DFT results

When a (010)-oriented surface of chromium titanium hafnium nitride CrTiHfN3 (Imm2) (8.6 Å film) is calculated with DFT (PBEsol), the N(E) within ~0.2 eV of EF is 0.318 states/eV per atom, the spin polarization near the Fermi level is -43.98 % and the largest on-site spin moment is 2.653 μ_B. When a Ga substitutional on Zr (site 1 of 2) in HfZr2GeO8 (Pm) (1 in 4) is calculated with DFT (PBE), the net μ_spin per cell is 1 μ_B and the largest on-site spin moment is 0.307 μ_B. When neutral Ag on the Cr site (site 2 of 2) in silver indium chromium oxide AgInCr2O8 (I-4) (24-atom cell, from the pure elements) is calculated with DFT (PBE) (remark: doubtful), the defect formation enthalpy ΔHf is 10.17 eV. We ran DFT-LDA on a two-dimensional structure of MoSSe (Pm) (2 layers) (remark: doubtful) and found that its E_vac − E_VBM is 5.45 eV.